wurtzite HgTe (space group P6_3mc, No. 186) (biaxially strained by +1.5% in the (11-20) plane, cell otherwise fixed) was studied in Stillinger-Weber (force field), where its energy relative to the unstrained cell equals 4.385 meV/atom and its mean in-plane stress, positive in tension equals 1.353 GPa.

Cd6S3Se2Te (space group P3m1, No. 156) (biaxially strained by +1.5% in the (0001) plane, cell otherwise fixed) was studied in SevenNet-l3i5 (machine-learned potential), where its energy relative to the unstrained cell equals 4.077 meV/atom and its mean in-plane stress, positive in tension equals 1.456 GPa.

Within DFT-PBEsol, Al2GaInO6 (space group R3, No. 146) (under uniaxial strain of +1.6% in the [11-20] direction, other dimensions fixed) is found to have an energy relative to the unstrained cell of 2.731 meV/atom and a uniaxial stress, positive in tension of 6.071 GPa.

ZnSnAl4O8 (space group C2/m) (+1.5% biaxial strain in the (001) plane, other dimensions held) was studied in DFT-PBEsol, where its energy relative to the unstrained cell equals 5.454 meV/atom and its mean in-plane stress, positive in tension equals 5.772 GPa.

Within DFT (r2SCAN), As7Ga5In2 (space group P1, No. 1) (biaxially strained by +2.4% in the (100) plane, cell otherwise fixed) is found to have an energy relative to the unstrained cell of 13.12 meV/atom and a mean in-plane stress, positive in tension of 3.498 GPa.

Within MACE-MPA-0 (machine-learned potential), Si8Ti3W4Zr (space group Pm, No. 6) (uniaxial [100] strain of -1.5%) (remark: doubtful: it relaxed to a cell whose proportions differ from the given one's by over 8%) is found to have an energy relative to the unstrained cell of 1.353 meV/atom and a uniaxial stress, positive in tension of -1.995 GPa.

MoN2W (space group P3m1, No. 156) ((10-10) in-plane biaxial strain of -3%) was studied in DFT-PBE, where its energy relative to the unstrained cell equals 24.77 meV/atom and its mean in-plane stress, positive in tension equals -8.469 GPa.

TiNiGe2 (space group Pmn21) (-1.5% uniaxial strain along [100]) was studied in SevenNet-0 (machine-learned potential) (remark: doubtful: it relaxed to a cell whose proportions differ from the given one's by over 8%), where its energy relative to the unstrained cell equals 0.878 meV/atom and its uniaxial stress, positive in tension equals -1.280 GPa.

Within rev-vdW-DF2, h-BN (space group P6_3/mmc, No. 194) ((0001) in-plane biaxial strain of -2%) is found to have an energy relative to the unstrained cell of 25.61 meV/atom and a mean in-plane stress, positive in tension of -23.76 GPa.

Within DFT-PBEsol, an atomically thin sheet of Mo2ReS3Se3 (isotropic in-plane strain of -1.5%) is found to have an energy relative to the unstrained cell of 2.748 meV/atom and a mean in-plane stress, positive in tension of -0.686 N/m.

Within PET-OMAD-S+D3(BJ) (machine-learned potential), an atomically thin sheet of Mo2SSe3 (isotropic in-plane strain of -1.5%) is found to have an energy relative to the unstrained cell of 6.327 meV/atom and a mean in-plane stress, positive in tension of -2.360 N/m.

Within PET-OMAD-S+D3(BJ) (machine-learned potential), Cd2Se4TeZn3 (space group Imm2, No. 44) ((001) in-plane biaxial strain of -1.5%) is found to have an energy relative to the unstrained cell of 2.013 meV/atom and a mean in-plane stress, positive in tension of -0.877 GPa.

4H-SiC (space group P63mc) (-4.5% biaxial strain in the (0001) plane, other dimensions held) was studied in Vashishta (force field), where its energy relative to the unstrained cell equals 84.94 meV/atom and its mean in-plane stress, positive in tension equals -34.13 GPa.

AuCo2FeNi4 (space group Pmm2, No. 25) ((100) in-plane biaxial strain of -1%) was studied in EAM (force field), where its energy relative to the unstrained cell equals 1.175 meV/atom and its mean in-plane stress, positive in tension equals -1.668 GPa.

Within DFT (r2SCAN), AlAs4Ga3 (space group I-42m, No. 121) (biaxially strained by +1.5% in the (100) plane, cell otherwise fixed) is found to have an energy relative to the unstrained cell of 4.859 meV/atom and a mean in-plane stress, positive in tension of 2.350 GPa.

Pt5Ta3W2 (space group P4/mmm, No. 123) ((001) in-plane biaxial strain of -1.5%) was studied in EAM (force field) (remark: doubtful: it relaxed to a cell whose proportions differ from the given one's by over 8%), where its energy relative to the unstrained cell equals 5.018 meV/atom and its mean in-plane stress, positive in tension equals -3.428 GPa.